{"formula": "Co", "sg": "Fm-3m", "case": "O adatom on the (111) surface, unreconstructed, with the B step (close-packed, with a triangular microfacet), on the vicinal (332) surface with terraces 11.3 Å wide, one O per 7.3 Å of step", "xc": "DFT (PBEsol)", "remark": "the same calculation in r2SCAN+rVV10 missed its lab check", "terrace-to-step segregation energy (lowest-energy site on each, positive for enrichment at steps) [eV]": 0.23, "change in step energy per unit length on moving O from the terrace to the step [meV/Å]": -31, "log10 enrichment factor of the preferred step site over the preferred terrace site from dilute-limit Boltzmann statistics at 25 °C": 3.8, "log10 enrichment factor of the preferred step site over the preferred terrace site from dilute-limit Boltzmann statistics at 200 °C": 2.4, "log10 enrichment factor of the preferred step site over the preferred terrace site from dilute-limit Boltzmann statistics at 400 °C": 1.7}
{"formula": "Pt", "sg": "Fm-3m", "case": "solute element Co at the (111)-oriented free surface, unreconstructed, with the B step (close-packed, with a triangular microfacet), on the vicinal (332) surface with terraces 12.8 Å wide, one Co per 8.3 Å of step", "xc": "DFT (PBEsol)", "remark": "the same calculation in r2SCAN+rVV10 missed its lab check; the binding is too near zero to tell its sign", "terrace-to-step segregation energy (lowest-energy site on each, positive for enrichment at steps) [eV]": 0.05, "change in step energy per unit length on moving Co from the terrace to the step [meV/Å]": -6, "log10 enrichment factor of the preferred step site over the preferred terrace site from dilute-limit Boltzmann statistics at 25 °C": 0.9, "log10 enrichment factor of the preferred step site over the preferred terrace site from dilute-limit Boltzmann statistics at 200 °C": 0.6, "log10 enrichment factor of the preferred step site over the preferred terrace site from dilute-limit Boltzmann statistics at 400 °C": 0.4}
{"formula": "Cu", "sg": "Fm-3m", "case": "P adatom on the (100) surface, unreconstructed, with the step along [011], on the vicinal (9 -1 1) surface with terraces 11.4 Å wide, one P per 7.6 Å of step", "xc": "r2SCAN+rVV10 on rescaled PBEsol geometries", "remark": "this method missed its lab check", "terrace-to-step segregation energy (lowest-energy site on each, positive for enrichment at steps) [eV]": 0.09, "change in step energy per unit length on moving P from the terrace to the step [meV/Å]": -12, "log10 enrichment factor of the preferred step site over the preferred terrace site from dilute-limit Boltzmann statistics at 25 °C": 1.5, "log10 enrichment factor of the preferred step site over the preferred terrace site from dilute-limit Boltzmann statistics at 200 °C": 0.9, "log10 enrichment factor of the preferred step site over the preferred terrace site from dilute-limit Boltzmann statistics at 400 °C": 0.7}